Computed values

pristine (0001) facet of β-phase Si3N4, surface N atom (bonded to 2 Si, and to Ru of the adsorbate; 0.2 Å below the adsorbate-free surface's top heavy atom) beside intact adsorbed Ru(EtCp)2, θ = 0.67 nm⁻²; r2SCAN+rVV10 (remark: the surface is metastable, as it has a lower form; partly dissociated, with a bond stretched by over 18%); length of the shortest nitrogen–silicon bond: 1.63 angstrom; largest bonded N–Si distance: 1.75 angstrom; nitrogen–ruthenium bond distance to the adsorbate: 2.18 angstrom